| formula | case | method | remark | result |
|---|---|---|---|---|
| random zinc-blende Ga0.833In0.167As alloy | - | r2SCAN meta-GGA | - | lattice parameter (a) 5.741 Å; mean As-Ga bond distance 2.463 Å; mean As-In bond distance 2.608 Å |
| 180° ferroelectric domain wall lying in the (10-10) plane of wurtzite Ga0.750Y0.250N | IDB* zigzag inversion boundary, a single random decoration of 216 lattice sites | r²SCAN+rVV10 | - | a (single domain) 3.347 Å; single-domain lattice parameter c 5.251 Å |
| anatase TiO2/ZrO2 (001) superlattice | 3 and 1 cation planes in turn, stress-free, space group C2, the ideal anatase cell's axes a ≤ b | r²SCAN+rVV10 | not checked against measurements; its symmetry isn't settled | a-axis lattice constant 3.839 Å; unit-cell dimension b 3.839 Å; c lattice parameter 9.820 Å; V/Z 36.18 Å^3; maximum deviation from 90° of the angles between lattice vectors 0.1 ° |
| anatase TiO2 with 1 Te for Ti in 8 formula units | stress-free, space group Cm, the ideal anatase cell's axes a ≤ b | DFT (PBEsol) | not checked against measurements | a-axis lattice constant 3.815 Å; unit-cell dimension b 3.825 Å; c lattice parameter 9.753 Å; V/Z 35.56 Å^3; maximum deviation from 90° of the angles between lattice vectors 1.5 ° |